Computed values

| formula | space group | system | theory | remark | result |
|---|---|---|---|---|---|
| BaAu2InBi | I-4m2 | - | GGA-PBEsol | - | formation energy -0.53 eV/atom |
| GaAl₅As₄Sb₂ | P2 | neutral As monovacancy (site 1 of 3), 24 atoms per supercell, pure elements as reference | GGA-PBEsol | - | formation energy 3.42 eV |
| TiW₂ (001) surface | I4/mmm | t_film = 14.2 Å | r2SCAN+SOC | - | density of states within about 0.2 eV of the Fermi level 1.130 states/eV per atom |
| Rb₄In₄Po₃Te | Cm | - | r²SCAN | - | volume 41.6 Å³/atom |
| Sr2P2O7 | C2/m | (110) surface, 17.0 Å film | r2SCAN+D3(BJ)-ATM | - | electron affinity 0.68 eV |
| ZrSnS₂Te₂ | P3̄m1 | neutral Te monovacancy, 24 atoms per supercell, pure elements as reference | rev-vdW-DF2 | - | formation energy 0.04 eV |
| Sc4S | R-3m | (10-11) surface, 5.8 Å film | r²SCAN | - | calculated band gap 0.00 eV |
| Sr₂Ag₂Ge (010) surface | C2/c | t_film = 8.9 Å | SOGGA | - | calculated band gap 0.00 eV |
| CaPt₂In (101̄0) surface | P6₃/mmc | t_film = 7.9 Å | rev-vdW-DF2 | - | work function 3.95 eV |
| alpha-GeSe | Pnma | Nb substituting for Ge, 12.5% Nb | HSE | doubtful | net spin moment of the cell 1 μB; largest spin moment on one atom 0.816 μB |
| Co₃Pd (100) surface | I4/mmm | t_film = 3.6 Å | LDA+SOC | doubtful: it includes the strain energy of another functional's geometry | surface energy 2.60 J/m2 |
| RbBeI₃ | C2/m | I-site Br (3-fold site), substitution level 1/18 | PET-OMat-S (machine-learned potential) | - | substitution energy -0.72 eV |
| HfSnS₂Se₂ | P3̄m1 | Sn-site Ga, substitution level 1/4 | HSE06+D3(BJ) | - | calculated widest gap near the Fermi level 0.740 eV; calculated gap between filled and empty levels 0.000 eV |
| BaZnSn2 | Cmcm | (001) surface, 7.1 Å film | HSE | doubtful | density of states within about 0.2 eV of the Fermi level 0.439 states/eV per atom |
| Ca₂YPt₉ | C2/m | Ca-site Sc, substitution level 1/6 | r2SCAN+D3(BJ) | doubtful: it includes the strain energy of another functional's geometry | substitution energy -0.05 eV |
| Pb₂SnSeTe₂ (112̄0) surface | P3m1 | t_film = 8.9 Å | SCAN | - | electron affinity 3.74 eV |